Simulation summary

PBEsol gives the (100) surface of Rh3Ni [I4/mmm] (5.6 Å slab) (remark: doubtful) a net magnetic moment μ of 0.11 Bohr magnetons per atom.
r²SCAN gives a (010) film of RuIrCo3 (about 7 Å thick (on the ordered crystal's own axes), with Mn for the outermost Co) a net magnetic moment μ of 2.00 Bohr magnetons per atom.
SOGGA gives MnVSb2O8 [Cmmm] a net magnetic moment μ of 0.49 Bohr magnetons per atom.
r²SCAN predicts that the (110) surface of Hf2FeCu [Fm-3m] (8.9 Å slab) has a net magnetic moment μ of 0.06 Bohr magnetons per atom.
PBEsol predicts that scheelite europium(III) vanadate has a net magnetic moment μ of 1.00 Bohr magnetons per atom.
optB86b-vdW+SOC predicts that MnAlSi [P4/nmm] has a net magnetic moment μ of 0.53 Bohr magnetons per atom.
PBEsol predicts that the (11-20) surface of CsPrS2 [R-3m] (8.4 Å slab) has a net magnetic moment μ of 0.50 Bohr magnetons per atom.
r2SCAN+rVV10 gives Mn3Ge [Fm-3m] (remark: doubtful: the cells may be in different spin or electronic states, so their differences needn't come from the stated change) a net magnetic moment μ of 2.55 Bohr magnetons per atom. In experiments on Mn3Ge (D0_22, I4/mmm), the saturation moment per atom is 0.23 μB (298 K, composition Mn3.4Ge).
PBEsol gives the (100) surface of ErRu2Si2 [I4/mmm] (4.1 Å slab) a net magnetic moment μ of 0.49 Bohr magnetons per atom.
HISS gives Fe5CoNi4 [P4/m] (remark: doubtful: the cells may be in different spin or electronic states, so their differences needn't come from the stated change) a net magnetic moment μ of 2.04 Bohr magnetons per atom.
r²SCAN predicts that the (101) surface of Fe2PtPdNi2 [P4/mmm] (10.2 Å slab) has a net magnetic moment μ of 1.42 Bohr magnetons per atom.
rev-vdW-DF2 gives MnPtSeS3 [Pm] (remark: not the ground state; doubtful: it relaxed to a cell whose proportions differ from the given one's by over 8%) a net magnetic moment μ of 0.46 Bohr magnetons per atom.
r²SCAN gives TaVPt4Ni2 [C222] a net magnetic moment μ of 0.10 Bohr magnetons per atom.
r2SCAN+rVV10 predicts that the (110) surface of MnAl (manganese aluminum) [Pm-3m] (6.2 Å slab) has a net magnetic moment μ of 1.79 Bohr magnetons per atom.
r²SCAN gives the (100) surface of Ir8Co [I4/mmm] (4.0 Å slab) a net magnetic moment μ of 0.29 Bohr magnetons per atom.
mBEEF gives Ho2Fe6BC3 [P-6m2] a net magnetic moment μ of 0.77 Bohr magnetons per atom.
r²SCAN predicts that the (11-20) surface of CrRh3 [P-6m2] (6.6 Å film) (remark: doubtful) has a net magnetic moment μ of 0.45 Bohr magnetons per atom.
r2SCAN+rVV10 gives the (010) surface of Sr2FeTaO6 [P21/c] (5.6 Å film) (remark: not the ground state) a net magnetic moment μ of 0.50 Bohr magnetons per atom.
PBEsol gives the (010) surface of Gd2B3C2 [Cmmm] (13.6 Å slab) a net magnetic moment μ of 2.02 Bohr magnetons per atom.
HSE06 gives the (110) surface of MnFe2Ge [F-43m] (4.0 Å slab) a net magnetic moment μ of 2.48 Bohr magnetons per atom.
PBEsol predicts that a film, in (010) orientation, of MnCr2TaO8 (slab thickness of about 10 Å, indexed in the ordered cell, O atoms nearest the surface replaced with S) (remark: doubtful: the cells may differ in a second way, such as a distortion that only some of them made, so their differences needn't come from the stated change) has a net magnetic moment μ of 0.76 Bohr magnetons per atom.
r²SCAN gives the (10-10) surface of Ti2PtAl3 [P63/mmc] (8.9 Å film) a net magnetic moment μ of 0.35 Bohr magnetons per atom.
r²SCAN gives Cd4FeOTe4 [I-4] a net magnetic moment μ of 0.40 Bohr magnetons per atom.
r²SCAN gives Ba3Fe2O8 [R-3m] a net magnetic moment μ of 0.46 Bohr magnetons per atom.
r2SCAN+D3(BJ) gives Ta2CrS6 [C2/m] a net magnetic moment μ of 0.28 Bohr magnetons per atom.
optPBE-vdW predicts that the (110) surface of Nb2MoCo [Fm-3m] (4.4 Å slab) has a net magnetic moment μ of 0.08 Bohr magnetons per atom.
HSE06 predicts that the (110) surface of Ta3Mo2Fe [P4/mmm] (8.9 Å slab) has a net magnetic moment μ of 0.25 Bohr magnetons per atom.
r²SCAN gives the (110) surface of ScCoPdAl [F-43m] (6.5 Å film) a net magnetic moment μ of 0.25 Bohr magnetons per atom.
HSE06 predicts that Mn3Pd7 [C2/m] (remark: not the ground state) has a net magnetic moment μ of 1.43 Bohr magnetons per atom.
HSE06 predicts that the (110) surface of Fe3Pt2Ni [P4/mmm] (5.6 Å slab) has a net magnetic moment μ of 1.88 Bohr magnetons per atom.
r²SCAN predicts that Na3Li3Zn2NiO6 [P31m] has a net magnetic moment μ of 0.13 Bohr magnetons per atom.
HSE12 predicts that the (110) surface of Co4Ga3Ge [P4/mmm] (10.0 Å slab) has a net magnetic moment μ of 0.74 Bohr magnetons per atom.